WVS4 in P-3m1, #164, substitutional Cr impurity at the vanadium site (Cr_V), 1 of 6 replaced / LDA / density of states N(E) averaged over approximately E_F ± 0.4 eV: 0.390 states/eV per atom / spin polarization near E_F: -1.40 % / total magnetization of the cell: 1.004 μ_B / maximum local spin moment: 0.284 μ_B
PtPS in P213, #198 / LDA / density of states N(E) averaged over approximately E_F ± 0.4 eV: 0.489 states/eV per atom
Mg4Au3Ga in P4/mmm, #123, substitutional Zn impurity at the Ga site (Zn_Ga), 1 of 4 replaced / HSE06 (remark: doubtful) / density of states N(E) averaged over approximately E_F ± 0.4 eV: 0.222 states/eV per atom
LaIr3Ni2 in P6/mmm, #191, neutral antisite La on the Ni sublattice (La_Ni), 36 atoms/cell / BEEF-vdW / density of states N(E) averaged over approximately E_F ± 0.4 eV: 0.893 states/eV per atom